DFT results

transition-state theory on optB88-vdW//r2SCAN+rVV10 (no better than guessing on published processes) predicts that the initial uptake of (ethylcyclopentadienyl)(pyrrolyl)ruthenium with no inhibitor on non-crystalline MoO3 bearing 4.1 surface OH per nm² as a stand-in for the native oxide of Mo metal in comparison with non-crystalline SiO2 bearing 4.1 surface OH per nm² (precursor at 10 Pa) (remark: r2SCAN+rVV10 missed its lab check on sticking probabilities; first steps on ideal surfaces, not a film's selectivity; one patch of a glass that a learned potential made; the slab has a lower form; this approach missed its lab check on selectivity; uptake on SiO2 is rough; uptake on oxidised Mo is rough) has a log10 of the uptake rate ratio, surface-oxidized Mo versus SiO2, 150 °C of 0.0 and a log10 of the uptake rate ratio, surface-oxidized Mo versus SiO2, 350 °C of 2.1.